Q: What does rev-vdW-DF2 give for SiHI2 adsorbed on Si-terminated C54-TiSi2(111) precovered with 3.9 (Cp) per nm² (1.82 nm² cell) (remark: this method missed its lab check on clean surfaces; the layer rearranges into a higher form than its reference, and a lower one may exist; an adsorbed state may be short-lived; the layer has a lower arrangement that the search missed; the clean surface's cell may differ in width)?
A: The ΔΔE_ads vs. clean surface (positive = weaker binding) is 1.32 eV.

Task: estimate the optB88-vdW//rev-vdW-DF2 result for CH3CHOH adsorbed on Mo(110) with a precoverage of 2.9 (CH3)3CN nm⁻² (1.75 nm² cell) (remark: the same calculation in rev-vdW-DF2 missed its lab check on clean surfaces; the clean surface's cell may differ in width).
Answer: ΔΔE_ads vs. clean surface (positive = weaker binding) 0.33 eV